Simulation summary

[ωB97X-D3(BJ)] gaseous NbEtCl4, name: tetrachloro(ethyl)niobium: ZPE = 1.940 eV